Within HSE, the (110) surface of Hf4ZrCo5 (P4/mmm) (4.4 Å film) (remark: doubtful) is found to have a work function Φ of 4.07 eV.